PET-MAD-S 1.6 (machine-learned potential) predicts that Ta6C2N (P312) has a volume of 13.6 Å³/atom.

PBE predicts that the (010) surface of Ca2SnO4 (Pbam) (4.8 Å film) has an ionization energy of 4.71 eV.

r2SCAN gives WZrMo2Se8 (#25) (remark: doubtful: it includes the strain energy of another functional's geometry) an energy of mixing from WMo3Se8 and WZr3Se8 in the Pmm2 structure of 51.46 meV/atom.

rigid-ion Morse (force field) predicts that TiGe2O6 (#15) has a volume of 12.9 Å³/atom.

PBEsol predicts that the (010) face of orthorhombic PtSi (#62) (film 5.4 angstroms in thickness) has a mean distance to the nearest neighbour of 2.375 Å, a distance between the film's outermost nuclei of 3.490 Å and a shortest distance between two atoms of 2.359 Å.

HSE06+D3(BJ)-ATM gives the (11-20) face of ordered In0.8Ga0.2P (#160) (film 6.1 angstroms in thickness) an electron affinity of 4.40 eV.

PBE0@PBE gives the (010) face of RbYCdAs2 (#36) (film 7.5 angstroms in thickness) a theoretical smallest direct gap of 1.718 eV.

PBE gives ordered ZrSn0.5Ge0.5O4 (#121) a density of 6.164 g/cm³, a mean distance to the nearest neighbour of 1.965 Å, a lattice constant a of 5.050 Å, a lattice constant c of 10.60 Å, a mean distance from Zr to its 4 nearest neighbours of 2.059 Å and a mean distance from Sn to its 4 nearest neighbours of 2.201 Å.

optB88-vdW gives the (001) face of orthorhombic Ca2Sn (film 9.6 angstroms in thickness) (remark: doubtful: it includes the strain energy of another functional's geometry) a surface energy of 1.01 J/m2.

PBEsol+D3(BJ) gives C substituting for N in willemite-II Si3N4 (I-43d) (1 in 16) (remark: doubtful) a net spin moment of the cell of 1 μB.

PBEsol predicts that a neutral interstitial F atom (F_i) in Sc2InN3 (#164) (periodic cell with 24 atoms) has a largest shift of a host atom of 0.283 Å.

PET-OMAD-S (machine-learned potential) predicts that In2Bi (P63/mmc) has a formation energy of 0.00 eV/atom.